{"compound": "Cu4OI2", "space_group": "No. 5", "method": "r2SCAN+rVV10", "energy of formation [eV/atom]": -0.30}
{"compound": "AlGe3N5", "space_group": "No. 31", "method": "r²SCAN", "energy of formation [eV/atom]": -0.40}
{"compound": "Co2O(PO4)", "space_group": "No. 91", "method": "r2SCAN+U", "energy of formation [eV/atom]": -1.82}
{"compound": "W4Si3", "space_group": "No. 139", "method": "r²SCAN", "energy of formation [eV/atom]": -0.05}
{"compound": "RuWO5", "space_group": "No. 4", "method": "r2SCAN+rVV10", "energy of formation [eV/atom]": -1.81}
{"compound": "Ca2CoAlO5", "space_group": "P21/c", "method": "r2SCAN+U", "energy of formation [eV/atom]": -2.75}
{"compound": "Ti6CN2", "space_group": "No. 136", "method": "r²SCAN", "energy of formation [eV/atom]": -1.23}
{"compound": "fergusonite LuNbO4", "space_group": "C2/c", "method": "r²SCAN", "energy of formation [eV/atom]": -3.43}
{"compound": "Ge3Se7", "space_group": "No. 20", "method": "r2SCAN+rVV10", "energy of formation [eV/atom]": -0.26}
{"compound": "Na2Mn9SiO12", "space_group": "No. 156", "method": "r2SCAN+U", "energy of formation [eV/atom]": -2.02}
{"compound": "Mn2Ti3N5", "space_group": "P4/mmm", "method": "r²SCAN", "energy of formation [eV/atom]": -1.40}
{"compound": "Co3(AsO4)2", "space_group": "P-1", "method": "r2SCAN+U", "energy of formation [eV/atom]": -1.42, "expt.": "Co3(AsO4)2 (phase not stated): formation enthalpy = -1864.3 kJ/mol (298.15 K)"}